Simulation summary

| compound | symmetry | functional | result |
|---|---|---|---|
| Fe₂CoAl | P4/nmm, no. 129 | r2SCAN, with independent particles | film extinction coefficient at 193 nm 1.60; film refractive index at 193 nm 1.69 |
| AgRhTe₄ | P2₁/c, no. 14 | r2SCAN, with independent particles | film extinction coefficient at 193 nm 1.97; film refractive index at 193 nm 1.56 |
| Ni2ZnSi2 | P-3m1 | r2SCAN, with independent particles | film extinction coefficient at 193 nm 2.61; film refractive index at 193 nm 1.86; thickness needed to block 193 nm light to OD 3 41 nm |
| elemental tantalum | R3̄m, no. 166 | r2SCAN, with independent particles | film extinction coefficient at 193 nm 2.68; film refractive index at 193 nm 2.18 |